Simulation summary

PBE+rVV10L gives a 2D slab of SnZrTe4 (+1% biaxial strain in its plane) a work function of 5.3 eV.
r2SCAN predicts that ordered NaCl0.5I0.5 (space group R-3m) has a volume of 27 Å³/atom.
PBE predicts that Fe3CoMn3 (space group Cm) (-1% biaxial strain in the (100) plane) (remark: doubtful) has a density of states within about 0.2 eV of the Fermi level of 1.501 states/eV per atom.
HSE06@PBE predicts that CdBiS2Cl (space group Pnma) (-3% biaxial strain in the (100) plane) has a calculated smallest direct gap of 3.042 eV.
r2SCAN predicts that rock-salt BaS (space group Fm-3m) has a density of 4.248 g/cm³, a mean distance to the nearest neighbour of 3.211 Å, a lattice constant a of 6.422 Å and a mean distance from the S site to its 6 nearest neighbours of 3.211 Å. In experiments on it, the density is 4.33 g/cm³ (x-ray) and a = 6.39 Å (rock salt).
SCAN gives nickel disilicide (space group Fm-3m) (+1.5% biaxial strain in the (001) plane) a density of states within about 0.2 eV of the Fermi level of 0.284 states/eV per atom and a mean Fermi velocity of 6.907 10⁵ m/s.
vdW-DF-cx predicts that yttrium monoiodide (space group P-3m1) has a bulk modulus of 28 GPa.
LDA gives a sheet of BiSb3Se6 an ionization potential of 5.8 eV.
PBEsol gives PdCuAuBi (space group F-43m) (at 5 GPa) a volume of 17 Å³/atom.
PBEsol gives ordered W0.5Mo0.5N (space group Pmc21) a volume of 10 Å³/atom.
PBEsol gives Au2PbP2 (space group Cmcm) (+1.5% biaxial strain in the (001) plane) a calculated band gap of 0.0 eV.
TPSS predicts that AlTaO2Se2 (space group Cmmm) has a density of states within about 0.2 eV of the Fermi level of 0.160 states/eV per atom.